Computed values

formula, space group, system, method, remark, result
Ba3SrNb2O9, "P-3m1, No. 164", "Na substituting for Ba (12-fold site), site fraction 1/9", PET-OMat-S (machine-learned potential), doubtful: the cell's symmetry or starting geometry may have kept it from a lower structure, ΔE_sub 3.86 eV
Zr4Bi2Sb, "I-42d, No. 122", "P substituting for Sb, site fraction 1/4", PET-OMat-S (machine-learned potential), doubtful: the cell isn't fully relaxed, ΔE_sub -0.90 eV
Hf2Ge, I4/mcm, "Lu substituting for Hf, 1 in 16", r2SCAN meta-GGA, -, electronic density of states near the Fermi level (within about 0.4 eV) 0.451 states/eV per atom
NbWSi2C4, P3m1, "(11-20) surface, 4.7 Å film", r2SCAN meta-GGA, -, electronic density of states near the Fermi level (within about 0.2 eV) 0.197 states/eV per atom
Ta2Mn3Si, P63/mmc, -, DFT (PBEsol), -, unit-cell parameter a 4.804 Å; unit cell dimension c 7.767 Å; density ρ 11.87 g/cm³; nearest-neighbor distance averaged over all atoms 2.495 Å; shortest interatomic distance 2.332 Å
SrYCuSeTe2, Cmcm, -, BEEF-vdW, -, theoretical largest spacing between adjacent energy levels near the Fermi level 0.771 eV; theoretical occupied-unoccupied gap 0.771 eV
SrLa2Rh9, R-3m, "neutral Rh vacancy (site 1 of 3), 36-atom cell", r2SCAN meta-GGA, -, electronic density of states near the Fermi level (within about 0.4 eV) 0.975 states/eV per atom
Pd2Ge, "I4/mmm, No. 139", -, r2SCAN meta-GGA, -, electronic density of states near the Fermi level (within about 0.4 eV) 0.353 states/eV per atom